Simulation summary

At the r²SCAN ΔSCF on r²SCAN+rVV10 geometries level, a Si atom (in C3H9Si; bonded to 3 C, and to 3 Mo of the surface) of the adsorbed product of the step SiMe3(NMe2) → SiMe3* + NMe2* on clean Mo(110) surface (coverage 0.89 per nm²) (remark: not checked against measurements; the product may have lower forms) shows a core-level Si 2p3/2 binding-energy shift (relative to Si bonded to N and 3 C in gaseous SiMe3(NMe2), after adding the adsorbate-free surface's work function) of -1.37 eV, an initial-state part of the Si 2p3/2 shift (relative to Si bonded to N and 3 C in gaseous SiMe3(NMe2), after adding the adsorbate-free surface's work function) of 1.39 eV and a final-state (screening) part of the Si 2p3/2 shift (relative to Si bonded to N and 3 C in gaseous SiMe3(NMe2), after adding the adsorbate-free surface's work function) of -2.76 eV.
According to r²SCAN, Ge on Ti's site in amorphous TiN (mean over sites) (remark: not checked against measurements; a learned potential made the glass) has a substitution energy with bulk Ge and bulk Ti as reference states of 4.29 eV.
At the r²SCAN + spin-orbit coupling + Boltzmann transport with a constant relaxation time level, LuRuB₄ (lutetium ruthenium boride) [Pbam] (r2SCAN structure, axes c < a < b) (remark: the same calculation in r2SCAN missed its lab check on Hall coefficients for a constant mean free path) shows a normal Hall coefficient at 295 K (low field along a, negative for n-type conduction) of -4.10 ×10⁻¹⁰ m³/C, an ordinary RH at 295 K (H ∥ b, low-field limit, negative if electron-like) of -4.26 ×10⁻¹⁰ m³/C, an ordinary Hall resistivity per unit field ρH/B at 295 K for weak B along c (negative for electron-like conduction) of -9.88 ×10⁻¹⁰ m³/C and a 295 K ordinary Hall coeff. (low field, avg. over directions, − for electrons, + for holes) of -6.08 ×10⁻¹⁰ m³/C.
At the rev-vdW-DF2 level, a cluster of 6 Cu atoms on a 1L h-BN sheet (unreacted with the surface) (remark: the same calculation in r2SCAN+rVV10 missed its lab check; the flat form isn't level) shows an energy of the heaped or upright form less the flat-lying form of -0.12 eV.
At the rev-vdW-DF2 level, atomic B adlayer on Pt(111) (1.29 nm² cell) (remark: the surface itself rearranges; may be far too high, as forms that rebuild the surface were set aside) shows a work function at a coverage of 7.0 per nm² of 5.67 eV, an average QTAIM (Bader) charge per adsorbate at 7.0 nm⁻² of 0.57 e, a work function at a coverage of 9.3 per nm² of 5.38 eV, an average QTAIM (Bader) charge per adsorbate at 9.3 nm⁻² of 0.60 e, a work function at a coverage of 14.8 per nm² of 5.42 eV and an average QTAIM (Bader) charge per adsorbate at 14.8 nm⁻² of 0.35 e.
At the LAK on r²SCAN geometries level, the P42/mnm phase of SnO₂ containing 1.7×10²¹ hydrogen atoms per cm³ in place of 3.12% of its oxygen atoms (periodic array of neutral dopants, at the undoped r2SCAN lattice, no spin-orbit coupling) (remark: the same calculation in HSE06 missed its lab check) shows an optical band gap widening of the undoped host with the same number of electrons in the rigid-band model of 1.776 eV, a m*_opt (undoped host, rigid bands, same electron concentration) of 0.454 m_0 and an unscreened plasmon energy of the undoped host at matched electron density in the rigid-band approximation (RBA) of 2.29 eV.
According to rev-vdW-DF2//r²SCAN+rVV10, the reaction O-H* + MoO2Cl2 → O-MoO2Cl* + HCl at a full inhibitor layer of (diethylamino)trimethylsilane (bound by SiMe3(NEt2) + H* → SiC3H9* + C4H11N; 2.8 per nm²) on a-SiO₂ with an OH site density of 4.1 sites/nm² (1.45 nm² cell) (remark: not checked against measurements; one patch of a glass that a learned potential made; the slab has a lower form) has a transition-state level, with the zero of energy at the separated reactants of 0.99 eV, a surface reaction barrier starting from the adsorbed state of 1.37 eV, a ΔE, separated reactants → adsorbed products of 0.32 eV and a reaction energy from the separated reactants to the separated products of 0.50 eV.
At the r²SCAN-D4/SMD//B3LYP-D4 level, Si–Si bond rupture in aqueous medium with HF₂⁻ as the etching species (silicon represented by the cluster Si(OH)₃–SiH₃) (1 further explicit water, etchant at 1 mol/L, associative path) (remark: this method missed its lab check; with so few waters the separated reactants lie too high, so the etchant seems too reactive) shows an effective activation Gibbs energy at 25 °C (maximum rise above the lowest preceding minimum, reactants included) of 52.9 kJ/mol and a log10 of the per-bond transition state theory rate in s⁻¹ at 25 °C in 1 M etchant of 3.5.
At the ωB97X-D3(BJ) level, gaseous HfCpCl2⁻ (singlet, anion of: dichloro(cyclopentadienyl)hafnium) (remark: a ground state's spin is unsure) shows a largest Cl–Hf–Cp(centroid) angle of 128 degrees.
At the LC-ωPBE-D3(BJ)/SMD//B3LYP-D4 level, OH⁻-induced splitting of YCl₂(H₂O)-OY(OH)₂(H₂O) (Y₂O₃ model cluster) at its Y–O bond under aqueous conditions (3 further explicit waters, etchant at 1 mol/L, hydrolysis) (remark: this method missed its lab check; the change with temperature is unreliable; rough, as its top isn't a saddle; the metal has fewer neighbors than in many solids, so may react far more easily than its film; the metal may hold too few waters; ωB97M-V's barriers on metals are below measured ones; forms with a further bridge, which can be much lower, were left out) shows a log10 of the per-bond transition state theory rate in s⁻¹ at 80 °C in 1 M etchant of 5.3.
According to scalar-relativistic Hartree-Fock, an isolated pair of neutral Se and Sr atoms (lowest electronic state found, relative to the separate atoms) (remark: not checked against measurements) has an interaction potential at an internuclear distance of 1.3 Å of 55.84 eV, an interaction potential at an internuclear distance of 1.4 Å of 38.90 eV, an interaction potential at an internuclear distance of 1.5 Å of 27.13 eV, an interaction potential at an internuclear distance of 1.6 Å of 18.98 eV, an interaction potential at an internuclear distance of 1.8 Å of 8.938 eV and an interaction potential at an internuclear distance of 2 Å of 3.210 eV.
According to r²SCAN+rVV10 on r²SCAN geometries, cleavage fracture on a (111) plane decorated with Au_Al substitutional defects in Al (aluminium) [Fm-3m] (3.63 Au per nm² or 1 per 4 primitive cells of the plane, neutral cell, cut between atomic planes 2.30 Å apart) (remark: not checked against measurements) has a change in work of separation per Au solute atom vs. the undoped crystal, without surface relaxation of -0.21 eV, a σ_max of the rigid traction–separation curve (estimated at the r²SCAN peak position) of 13.2 GPa and a relative shift of the maximum traction from the pure-crystal value, estimated at the opening of maximum traction in r2SCAN of -5.7 %.